Simulation summary

compound  symmetry  method  real part of the dielectric function at 633 nm  imaginary part of the relative permittivity at 633 nm
Ga6Al7  C2/m  r2SCAN  -54  24
Al2ZnCu8  #2  r2SCAN  -13  3.0
TaZrB4  #191  r2SCAN  -6.5  16
ZnPt7Ca2P3  #119  r2SCAN  -3.9  20